First-principles data

crystal	system	theory	remark	result
Si(111) covered by TiNi2Ga	-	r2SCAN with HSE06 band edges	this method failed its lab check	electron Schottky barrier 0.44 eV; hole Schottky barrier 0.68 eV
MnIr(112) (P4/mmm)/ZnS(110) (F-43m) interface	-	r2SCAN+rVV10	this method failed a lab check: work of separation	ideal work of separation 1.91 J/m2
GaAs0.8125P0.1875/AlAs0.125P0.875 on In0.1875Al0.8125P(001)	-	HSE06 + spin-orbit coupling	-	CBO (AlAs0.125P0.875 relative to GaAs0.8125P0.1875) -0.520 eV; VBO (GaAs0.8125P0.1875 relative to AlAs0.125P0.875) 0.972 eV; computed band gap of GaAs0.8125P0.1875 1.620 eV; computed band gap of AlAs0.125P0.875 2.072 eV
WSi on top of Al2O3	-	DFT-r2SCAN	a learned potential made the glass; this method failed a lab check: effective work function on HfO₂	effective work function of the metal on the dielectric 4.170 eV
AlP(001) covered by ZrOs	-	r2SCAN with HSE06 band edges	this method failed its lab check	electron Schottky barrier 0.50 eV; hole Schottky barrier 1.76 eV
V(110) on SrF2(110) (fluorite structure)	-	r2SCAN+rVV10 with HSE06 band edges	-	electron Schottky barrier 2.11 eV
P4/mbm YB4(001) on Fd-3m Y2Ti2O7(100)	-	r2SCAN+rVV10	-	minimum atom–atom distance between film and substrate 1.39 Å; interface dipole Δ 1.47 eV
O interstitial at the NiGe/Ge interface with NiGe(101) ∥ Ge(111)	0.9×10¹⁴ per cm²	DFT-r2SCAN	another sort of site lies lower; an idealized interface; this method failed its lab check	interfacial segregation energy (Ge bulk reference) -0.85 eV; interface segregation energy with respect to a bulk-like site in NiGe -1.91 eV
Ga2O3(01-12) (R-3c)/MgTi2O5(110) (Cmcm) interface	-	r2SCAN+rVV10	-	ideal work of separation 1.51 J/m2; minimum atom–atom distance between film and substrate 1.90 Å; interface dipole Δ 0.53 eV
aluminum replacing silicon at the interface between type-B NiSi2(111) and Si(111)	1.95×10¹⁴ per cm²	DFT-r2SCAN	an idealized interface; this method failed its lab check	interfacial segregation energy (Si bulk reference) -1.51 eV; interface segregation energy with respect to a bulk-like site in NiSi2 0.47 eV; partition energy in NiSi2 relative to Si -1.99 eV
ZnSe(001) covered by Ni2Ga3	-	DFT-r2SCAN	-	interfacial energy 1.05 J/m2
diamond(001) covered by Ta	-	DFT-r2SCAN	-	interfacial energy 3.35 J/m2
BaTiO3(11-20) (R3m)/Cs2O(0001) (R-3m)	-	r2SCAN+rVV10 with HSE06 band edges	-	VBO (BaTiO3 relative to Cs2O) -3.15 eV; CBO (BaTiO3 relative to Cs2O) -1.75 eV
O-terminated diamond(001) covered by Au2Pb	-	DFT-r2SCAN	-	interfacial energy -0.86 J/m2
PdTe2 on 6H-SiC(000-1)	-	r2SCAN with HSE06 band edges	this method failed its lab check	electron Schottky barrier 0.90 eV; hole Schottky barrier 2.01 eV
vertical Mo0.25W0.75Te2/PtSe2 heterostructure of monolayers	-	r2SCAN+rVV10 with HSE06 band edges	-	CBO (Mo0.25W0.75Te2 relative to PtSe2) 0.355 eV